{"compound": "LaNiSb", "space_group": "#194", "system": "+3.6% (10-10) biaxial strain", "method": "PET-OMat-S (machine-learned potential)", "energy relative to the unstrained structure [meV per atom]": 18.79, "mean in-plane stress σ∥ (positive = tensile) [GPa]": 3.287}
{"compound": "Fe2Ni", "space_group": "#164", "system": "-3% (11-20) biaxial strain", "method": "EAM (force field)", "energy relative to the unstrained structure [meV per atom]": 25.12, "mean in-plane stress σ∥ (positive = tensile) [GPa]": -13.27}
{"compound": "chalcopyrite AgGaSe2", "system": "shear strain of +1.12% between the [001] and [110] directions", "method": "PET-OMat-S+D3(BJ) (machine-learned potential)", "energy relative to the unstrained structure [meV per atom]": 0.188, "shear stress component [GPa]": 0.216}
{"compound": "Yb2AgAuIn4", "space_group": "#38", "system": "+3% uniaxial deformation along [010]", "method": "MACE-MPA-0 (machine-learned potential)", "energy relative to the unstrained structure [meV per atom]": 3.355, "uniaxial stress (+ tensile, − compressive) [GPa]": 1.531}
{"compound": "CdGa4Sb4Se", "space_group": "#160", "system": "+0.8% (0001) biaxial strain", "method": "DFT-PBEsol", "energy relative to the unstrained structure [meV per atom]": 1.077, "mean in-plane stress σ∥ (positive = tensile) [GPa]": 0.860}
{"compound": "CaCoF5", "space_group": "C2/m", "system": "-3% biaxial strain in the (001) plane", "method": "MACE-MPA-0 (machine-learned potential)", "energy relative to the unstrained structure [meV per atom]": 15.32, "mean in-plane stress σ∥ (positive = tensile) [GPa]": -5.607}
{"compound": "BaB2O4", "space_group": "#161", "system": "-2% uniaxial deformation along [0001]", "method": "PET-OMat-S (machine-learned potential)", "energy relative to the unstrained structure [meV per atom]": 0.734, "uniaxial stress (+ tensile, − compressive) [GPa]": -0.854}
{"compound": "Co4ZnSi3", "space_group": "#146", "system": "-1.6% (0001) biaxial strain", "method": "SevenNet-l3i5 (machine-learned potential)", "energy relative to the unstrained structure [meV per atom]": 6.150, "mean in-plane stress σ∥ (positive = tensile) [GPa]": -5.552}
{"compound": "SiO2", "space_group": "#14", "system": "(001) in-plane biaxial strain of -3%, no out-of-plane cell relaxation", "method": "SevenNet-0+D3(BJ) (machine-learned potential)", "remark": "doubtful", "energy relative to the unstrained structure [meV per atom]": 5.527, "mean in-plane stress σ∥ (positive = tensile) [GPa]": -2.031}
{"compound": "Nb5Ag2", "space_group": "#139", "system": "+2.4% (110) biaxial strain", "method": "PET-OMat-S (machine-learned potential)", "energy relative to the unstrained structure [meV per atom]": 9.123, "mean in-plane stress σ∥ (positive = tensile) [GPa]": 3.224}
{"compound": "Ir2Rh4Al3Ga3", "space_group": "#47", "system": "+1.6% uniaxial deformation along [100]", "method": "DFT-HSE06", "energy relative to the unstrained structure [meV per atom]": 2.999, "uniaxial stress (+ tensile, − compressive) [GPa]": 3.661}
{"compound": "Co3Ni", "space_group": "#139", "system": "+2% uniaxial deformation along [110]", "method": "MEAM (force field)", "energy relative to the unstrained structure [meV per atom]": 3.261, "uniaxial stress (+ tensile, − compressive) [GPa]": 4.604}
{"compound": "Mg2Ti2Ir2InAl", "space_group": "#115", "system": "-0.5% (001) biaxial strain", "method": "MACE-MPA-0 (machine-learned potential)", "energy relative to the unstrained structure [meV per atom]": 0.229, "mean in-plane stress σ∥ (positive = tensile) [GPa]": -0.463}
{"compound": "SrCaMg2Zn2Ge4", "space_group": "#21", "system": "-2% uniaxial deformation along [001]", "method": "PET-OMAD-S (machine-learned potential)", "energy relative to the unstrained structure [meV per atom]": 1.640, "uniaxial stress (+ tensile, − compressive) [GPa]": -1.327}
{"compound": "VGe2", "space_group": "P6222", "system": "-1% biaxial strain in the (0001) plane", "method": "MACE-MPA-0 (machine-learned potential)", "energy relative to the unstrained structure [meV per atom]": 2.765, "mean in-plane stress σ∥ (positive = tensile) [GPa]": -3.112}
{"compound": "Ba4Au2BiP", "space_group": "#47", "system": "shear strain of +1.12% between the [001] and [010] directions", "method": "DFT-PBEsol", "energy relative to the unstrained structure [meV per atom]": 0.246, "shear stress component [GPa]": 0.217}
{"compound": "TiNb4C4", "space_group": "#87", "system": "+2% [110] uniaxial strain, lateral dimensions fixed", "method": "PET-MAD-S 1.6 (machine-learned potential)", "energy relative to the unstrained structure [meV per atom]": 5.765, "uniaxial stress (+ tensile, − compressive) [GPa]": 7.505}
{"compound": "1T-VTe2", "system": "+3% (0001) biaxial strain", "method": "rev-vdW-DF2", "energy relative to the unstrained structure [meV per atom]": 6.445, "mean in-plane stress σ∥ (positive = tensile) [GPa]": 1.399}
{"compound": "AgZnNbO4", "space_group": "#82", "system": "-1.5% (001) biaxial strain", "method": "DFT-PBEsol", "energy relative to the unstrained structure [meV per atom]": 0.854, "mean in-plane stress σ∥ (positive = tensile) [GPa]": -0.497}
{"compound": "RbLi2BrCl2", "space_group": "Immm", "system": "+1.6% uniaxial strain along [010]", "method": "DFT-PBEsol", "energy relative to the unstrained structure [meV per atom]": 0.458, "uniaxial stress (+ tensile, − compressive) [GPa]": 0.382}
{"compound": "4H-Ge", "space_group": "P63/mmc", "system": "+3% shear strain between [11-20] and [1-100]", "method": "DFT-PBEsol", "energy relative to the unstrained structure [meV per atom]": 3.105, "shear stress component [GPa]": 1.440}
{"compound": "K6AsBi", "space_group": "P-6m2", "system": "+1% biaxial strain in the (10-10) plane, other dimensions held", "method": "DFT-PBEsol", "energy relative to the unstrained structure [meV per atom]": 0.677, "mean in-plane stress σ∥ (positive = tensile) [GPa]": 0.279}
{"compound": "BaNiO2", "space_group": "#63", "system": "+1.6% (100) biaxial strain", "method": "rigid-ion Morse (force field)", "remark": "doubtful: it relaxed to a cell whose proportions differ from the given one's by over 8%", "energy relative to the unstrained structure [meV per atom]": 3.337, "mean in-plane stress σ∥ (positive = tensile) [GPa]": 1.881}
{"compound": "CsScH2P2O8", "space_group": "#14", "system": "+1.5% uniaxial deformation along [100]", "method": "r2SCAN+D3(BJ)", "energy relative to the unstrained structure [meV per atom]": 0.794, "uniaxial stress (+ tensile, − compressive) [GPa]": 1.333}